Compound, Symmetry, Case, Theory, Remark, Surface energy per unit area [J/m2]
Mn2NiAl, F-43m, (110) surface, r2SCAN, -, 1.7
AuZnAgSiS₄(101) slab, #82, -, r²SCAN+rVV10, -, 0.5
CaNi2In2, C2/m, "(310) surface, no spin", r2SCAN, -, 0.9
CuGe2P3, Cc, (101) surface, r2SCAN, -, 0.9
PdBi₁₄Br₁₆(101) slab, #2, -, r²SCAN+rVV10, -, 0.2
PtPd₂Ti₂(010) slab, #63, -, r2SCAN, -, 1.7
antiperovskite InLa₃N(111) slab, #221, -, r2SCAN, -, 1.1
InMgPTe(120) slab, #31, -, r²SCAN+rVV10, -, 0.6
K₃B₆O₁₀Br(101̄1) slab, #160, -, r2SCAN, may be polar, 0.6
Ni6Ge6P, Pmn21, "(010) surface, no spin", r2SCAN, -, 1.0
LiCu3ZnSi2S7, Cc, (010) surface, r2SCAN, -, 0.6
Zn₂₃SiS₂₄(312̄) slab, #8, -, r2SCAN, -, 0.6
W2TeS3, P3m1, (01-13) surface, r2SCAN, may be polar, 0.9
Rh₇LiO₁₂(0001) slab, #146, -, r2SCAN, -, 1.2
TaRe, Pm-3m, (100) surface, r2SCAN, -, 3.8
GaTaMn₂(100) slab, #225, -, r2SCAN, -, 2.0
Mg2TiGeO6, R3, (01-12) surface, r2SCAN, -, 1.4
Ga₁₅AgAs₁₅I(101̄0) slab, #156, -, r2SCAN, -, 0.4
Rb12K12AgO6Cl11, C2, (010) surface, r²SCAN+rVV10, -, 0.1
BaCs₂SiO₄(100) slab, #64, -, r2SCAN, -, 0.5
AlBiBa₂O₆(311) slab, #225, -, r²SCAN+rVV10, may be polar, 1.1
Re₂₃Zr₄Sc₉(112̄0) slab, #157, -, r2SCAN, -, 2.7
Rh₂SrGe₂(116) slab, #139, -, r2SCAN, -, 1.2
Be₃Ti(112̄6) slab, #166, -, r²SCAN+rVV10, -, 2.8
CaBAsO₅(001) slab, #15, -, r2SCAN, -, 0.6
MnCd₂MgTe₄(102) slab, #82, -, r2SCAN, -, 0.3
Ti₃O(101̄3) slab, #180, -, r2SCAN, -, 2.2
Al₂BaC₂(101̄0) slab, #164, -, r2SCAN, -, 0.8
Cu3PSe4, I-42m, (211) surface, r²SCAN+rVV10, may be polar, 0.5
CaCdS₂O₈(110) slab, #119, -, r2SCAN, -, 0.5
Ni₁₃Si₃(111) slab, #229, -, r2SCAN, -, 2.0
Sc2O2Se, P-3m1, (01-12) surface, r2SCAN, -, 0.8